## gate stack of 3.2 nm HfO2 on 1.4 nm SiO2 with isolated Zr dopants in the HfO2
DFT (PBEsol) results
EOT: 2.12 nm